DFT results

## Mn₃NbTa₂ (space group P4/mmm, tetragonal)
r²SCAN results
mean Bader effective charge Q_B of Ta: 0.73 e
mean Bader effective charge Q_B of Nb: 0.76 e
mean Bader effective charge Q_B of Mn: -0.74 e

## LaScIn (space group P4/nmm)
r²SCAN results
net magnetic moment μ: 0.00 μ_B/atom